r²SCAN+rVV10 run on γ-Sr₂GeSe₄(010) surface finished: surface energy per unit area = 0.6 J m-2
r²SCAN+U run on Li₄Mn₃V₃W₂O₁₆ (space group Cm, No. 8) (remark: the magnetic order is undecided) finished: net magnetic moment μ = 0.0 μB/atom
DFT-r2SCAN run on MgAl₂SiN₄ (space group I4̄2m, No. 121) finished: bulk modulus = 202 GPa
DFT-r2SCAN run on GeNb₂O₆ (space group C2/c, No. 15) finished: E_form = -2.5 eV per atom